Simulation summary

r²SCAN run on BiCs3S3 (P2_13) finished: magnetic moment = 0.00 μB per atom
HSE06+D3 run on PdCd7Cl12F6 (P312) finished: magnetic moment = 0.00 μB per atom
r²SCAN run on Sn2Pt15Ta2Tm (P4/mmm) (remark: 4f moments left out) finished: magnetic moment = 0.00 μB per atom
r²SCAN run on Sc2B2Cl (P6_3/mmc) finished: magnetic moment = 0.00 μB per atom
r2SCAN+U run on VO (vanadium(II) oxide) (Cmcm) finished: magnetic moment = 0.00 μB per atom
HSE run on TiSi2N4 (P-3m1) finished: magnetic moment = 0.00 μB per atom
r²SCAN run on BeZnSe2 (Pca2_1) finished: magnetic moment = 0.00 μB per atom
r2SCAN+rVV10 run on Ba5Rb2F12 (R-3m) finished: magnetic moment = 0.00 μB per atom